formula; system; functional; remark; Bader charge of the attacked Ti [e]; Bader charge of the leaving O [e]; Bader charge of the molecule's O [e]; Bader charge of the transferred H [e]
amorphous TiO2; reaction Ti-O + CH3OH → Ti-OCH3 + H-O of one molecule with one Ti-O bond, at one 2.08 Å bond picked for a low transition state, with the attacked Ti bonded to 5 O, and the leaving O to 2 Ti at an angle of 143° to the bond, with the molecule beside it, before it reacts; r2SCAN+rVV10; a learned potential made the glass; 2.33; -1.06; -1.21; 0.65